DFT results

* initially bare monoclinic WO3(001), after adsorbing 2.8 HBr per nm², 1.08 nm² cell: r²SCAN+rVV10 E_HOMO of the slab's top half (vs. vacuum level) -7.35 eV, conduction band edge of the slab's upper half on the absolute (vacuum) scale -6.35 eV
* S-covered Si(100) at 6.8 S atoms/nm², starting from the clean p(2×2) buckled-dimer surface, simulation cell with a 1.18 nm² cross-section parallel to the surface: HSE06//r²SCAN+rVV10 (remark: a rebuilt layer, which a real surface needn't reach; r2SCAN+rVV10 missed its lab check on level shifts) E_HOMO of the slab's top half (vs. vacuum level) -6.26 eV, conduction band edge of the slab's upper half on the absolute (vacuum) scale -4.62 eV
* initially bare α-Al2O3(1-102), after replacing 0.8 O per nm² by 2 F each, 1.22 nm² cell: r²SCAN+rVV10 E_HOMO of the slab's top half (vs. vacuum level) -7.09 eV, conduction band edge of the slab's upper half on the absolute (vacuum) scale -2.08 eV
* initially bare diamond(100), with symmetric dimers (2×1), after adsorbing 11.9 HF per nm², simulation cell with a 1.01 nm² cross-section parallel to the surface: HSE06//r²SCAN+rVV10 (remark: r2SCAN+rVV10 missed its lab check on level shifts; r2SCAN+rVV10's magnetism here may be an artefact) E_HOMO of the slab's top half (vs. vacuum level) -7.79 eV
* reconstructed SiO2 (α-cristobalite) (101) with NH2, after adsorbing 2.5 HF per nm², simulation cell with a 1.63 nm² cross-section parallel to the surface: r²SCAN+rVV10 (remark: the surface is metastable, as it has a lower form) E_HOMO of the slab's top half (vs. vacuum level) -6.10 eV, conduction band edge of the slab's upper half on the absolute (vacuum) scale -0.87 eV
* 4H-SiC(11-20) with 11.2 HF nm⁻² adsorbed on the initially clean surface, simulation cell with a 1.07 nm² cross-section parallel to the surface: r²SCAN+rVV10 (remark: a rebuilt layer, which a real surface needn't reach; this method missed its lab check on level shifts) E_HOMO of the slab's top half (vs. vacuum level) -7.29 eV, conduction band edge of the slab's upper half on the absolute (vacuum) scale -3.80 eV
* tetragonal SrTiO3(001) with SrO termination, initially bare, after uptake of 9.9 HCl/nm², simulation cell with a 1.21 nm² cross-section parallel to the surface: r²SCAN+rVV10 (remark: a rebuilt layer, which a real surface needn't reach) E_HOMO of the slab's top half (vs. vacuum level) -8.21 eV, conduction band edge of the slab's upper half on the absolute (vacuum) scale -5.33 eV
* Br-substituted β-Si3N4(10-10) (4.5 N nm⁻² removed from the bare surface, 3 Br added per N removed), simulation cell with a 1.32 nm² cross-section parallel to the surface: HSE06//r²SCAN+rVV10 (remark: a rebuilt layer, which a real surface needn't reach) E_HOMO of the slab's top half (vs. vacuum level) -6.98 eV, conduction band edge of the slab's upper half on the absolute (vacuum) scale -2.31 eV
* initially bare Cu2O(111), after adsorbing 7.3 HCl per nm², 1.24 nm² cell: r²SCAN+rVV10 (remark: a rebuilt layer, which a real surface needn't reach) E_HOMO of the slab's top half (vs. vacuum level) -5.38 eV, conduction band edge of the slab's upper half on the absolute (vacuum) scale -4.01 eV
* initially bare GaN(10-10), after replacing 2 N by 3 O at 4.1 places per nm², simulation cell with a 0.99 nm² cross-section parallel to the surface: r²SCAN+rVV10 E_HOMO of the slab's top half (vs. vacuum level) -6.96 eV, conduction band edge of the slab's upper half on the absolute (vacuum) scale -5.10 eV
* O/Cl:Ge(100)-(2×1) (one Cl on every dimer atom, 12.5 O nm⁻²), simulation cell with a 1.28 nm² cross-section parallel to the surface: r²SCAN+rVV10 (remark: a rebuilt layer, which a real surface needn't reach; this method missed its lab check on level shifts) E_HOMO of the slab's top half (vs. vacuum level) -6.16 eV, conduction band edge of the slab's upper half on the absolute (vacuum) scale -4.76 eV
* initially bare rutile SnO2(110), after adsorbing 4.7 HF per nm², 1.29 nm² cell: r²SCAN+rVV10 (remark: sensitive to the slab's thickness) E_HOMO of the slab's top half (vs. vacuum level) -8.61 eV, conduction band edge of the slab's upper half on the absolute (vacuum) scale -5.86 eV